Calculated properties

GeS2 [P21/c] / rVV10 / bulk modulus: 19 GPa [lab value: GeS2 (amorphous): bulk modulus = 13.5 GPa]
LaRuIrP2 [P4/nmm] / DFT-PBEsol / bulk modulus: 184 GPa
titanium rhodium phosphide (TiRhP) [P-62m, No. 189] / DFT-PBEsol / bulk modulus: 225 GPa
ordered ZnTe0.6Se0.4 [C2, No. 5] / PET-MAD-S 1.6 (machine-learned potential) / bulk modulus: 51 GPa
iron rhodium boride (Fe2Rh6B) [Fm-3m, No. 225] / PET-OMat-S (machine-learned potential) / bulk modulus: 245 GPa
SiTeS [C2, No. 5] / r2SCAN+D3(BJ) / bulk modulus: 12 GPa
Na2Li2Ta3NbTe8 [Cm] / PET-MAD-S 1.6 (machine-learned potential) / bulk modulus: 50 GPa
intermetallic PdPtSn4 [P4/mmm, No. 123] / PET-MAD-S 1.6 (machine-learned potential) / bulk modulus: 80 GPa
ordered Mg0.25Zn0.75Se0.5Te0.5 [Cmm2, No. 35] / DFT-PBEsol / bulk modulus: 52 GPa
MgIn2Se2Te2 [C2, No. 5] / DFT-PBEsol / bulk modulus: 27 GPa
scandium iron cobalt carbide (ScFeCo2C) [P4/mmm, No. 123] / DFT-PBEsol / bulk modulus: 235 GPa
intermetallic MnCo2Fe3 [P-3m1, No. 164] / PET-OMat-S (machine-learned potential) / bulk modulus: 205 GPa
ordered HfTa2.5Nb0.5C4 [R3m, No. 160] / PET-MAD-S 1.6 (machine-learned potential) / bulk modulus: 250 GPa
yttrium scandium nitride (Y3Sc4N7) [I4mm, No. 107] / SevenNet-l3i5+D3(BJ) (machine-learned potential) / bulk modulus: 182 GPa
cadmium beryllium mercury telluride (CdBeHg2Te4) [I-42m, No. 121] / DFT (r2SCAN) / bulk modulus: 45 GPa
magnesium yttrium germanide (MgYGe) [I4/mmm, No. 139] / DFT-PBEsol / bulk modulus: 71 GPa
intermetallic V3CoNi2 [P4/mmm, No. 123] / DFT-PBEsol / bulk modulus: 234 GPa
Rh2Co5 [R-3m] / SevenNet-l3i5 (machine-learned potential) / bulk modulus: 244 GPa
ordered Hf0.5Zr0.5Ta2AlC4 [P1, No. 1] / MACE-MPA-0 (machine-learned potential) / bulk modulus: 285 GPa
calcium tin telluride (Ca2SnTe3) [Immm, No. 71] / DFT-PBEsol / bulk modulus: 42 GPa
intermetallic FeCo7 [P-6m2, No. 187] / DFT-PBEsol / bulk modulus: 227 GPa
Pd7ZnSb2As2 [I4/mmm, No. 139] / DFT-PBEsol / bulk modulus: 121 GPa
lithium radium silver arsenide (LiRaAgAs2) [F222, No. 22] / PET-MAD-S 1.6 (machine-learned potential) / bulk modulus: 51 GPa
intermetallic BaGaAl [P4/nmm, No. 129] / MACE-MPA-0 (machine-learned potential) / bulk modulus: 25 GPa
Gd6MoO12 [R-3] / PET-OMat-S (machine-learned potential) / bulk modulus: 134 GPa
ordered BaLaSb0.25As0.75 [Amm2, No. 38] / DFT-PBEsol (remark: doubtful: it relaxed to a cell whose proportions differ from the given one's by over 8%) / bulk modulus: 37 GPa
ordered PbS0.25Te0.625Se0.125 [P2/m, No. 10] / PET-OMAD-S (machine-learned potential) / bulk modulus: 44 GPa
intermetallic Ti2Al3 [P4/m, No. 83] / PET-OMat-S (machine-learned potential) / bulk modulus: 106 GPa
ordered SrS0.25Se0.75 [P2/c, No. 13] / DFT-PBEsol / bulk modulus: 47 GPa
ZrSnGe2Si4O16 [Cm] / MACE-MPA-0 (machine-learned potential) / bulk modulus: 229 GPa
Au5Ga2Sn2 [P-1] / PET-MAD-S 1.6 (machine-learned potential) / bulk modulus: 81 GPa
BaScAuTe3 [P21/m] / PET-MAD-S 1.6 (machine-learned potential) / bulk modulus: 36 GPa